First-principles data

According to GLLB-SC, ordered CdSe$_{0.5}$Te$_{0.5}$ (#156) has a calculated band gap of 0.70 eV.
According to vdW-DF2, InCrO3 (R3c) (+2% biaxial strain in the (10-10) plane) has a calculated band gap of 1.12 eV.
At the PBE level, AlSc$_2$N$_3$ (#12) (C2/m order with 44% unlike pairs) shows a calculated band gap of 0.48 eV.
According to PBE, ordered W$_{0.5}$Mo$_{0.5}$O$_3$ (#123) (at 9 GPa) has a calculated band gap of 0.26 eV.
According to HSE06@PBE, alpha-NaS (P-62m) has a calculated band gap of 1.86 eV.
At the BLYP level, a 2D form of germanium monosulfide (+1% biaxial strain in its plane) shows a calculated band gap of 2.01 eV.
At the PBE level, CsYO$_2$ (#99) (on the lattice of CsLaO2) (remark: doubtful: it relaxed to a cell whose proportions differ from the given one's by over 8%) shows a calculated band gap of 0.00 eV.
At the GW (G₀W₀@PBE) level, HfSnSe$_4$ (#164) shows a calculated band gap of 0.91 eV.
At the GW (G₀W₀@PBE) level, Y$_2$ZnO$_4$ (#160) (-4.5% biaxial strain in the (11-20) plane) shows a calculated band gap of 3.65 eV.
At the rSCAN level, YAu$_2$ (#191) (at 3 GPa) shows a calculated band gap of 0.00 eV.
At the PBE level, MgZnAl4O8 (F-43m) shows a calculated band gap of 4.51 eV.
At the PBE0@PBE level, ordered In$_{0.4}$Al$_{0.6}$As (#5) shows a calculated band gap of 2.38 eV.
At the PBEsol level, ordered HgSe$_{0.8}$Te$_{0.2}$ (#119) (-1% uniaxial strain along [001]) shows a calculated band gap of 0.00 eV.
At the PBE level, Ru$_2$CoAg (#47) shows a calculated band gap of 0.00 eV.
At the revPBE level, ZnGaS$_2$Cl (#10) shows a calculated band gap of 0.93 eV.
At the WC level, alpha-magnesium hydride (#136) shows a calculated band gap of 3.58 eV.
As measured, unstrained Ca2Sn (Pnma) has a band gap of 0.9 eV (298 K). At the r2SCAN level, orthorhombic dicalcium stannide (+1.5% shear strain between [010] and [100]) shows a calculated band gap of 0.26 eV.
According to PBE0@PBE, cesium silver indium chloride double perovskite (#225) (+4.5% biaxial strain in the (001) plane, other dimensions held) has a calculated band gap of 3.04 eV.
At the HSE06@PBE level, a 2D form of aluminum chloride (-1% biaxial strain in its plane) shows a calculated band gap of 7.09 eV.
At the LAK level, Hf2MoN3 (P-3m1) (-1.2% biaxial strain in the (0001) plane) shows a calculated band gap of 0.00 eV.
According to vdW-DF2, KVSe$_2$ (#160) has a calculated band gap of 0.00 eV.
At the PBEsol level, NbCrB$_7$C (#6) shows a calculated band gap of 0.00 eV.
According to PBE0@PBE, tetragonal InGaAl2N4 (I-4) (uniaxial strain ∥ [100]: +2.4%, transverse dimensions constant) has a calculated band gap of 3.91 eV.
At the r2SCAN level, Li$_3$InF$_6$ (#225) shows a calculated band gap of 5.89 eV.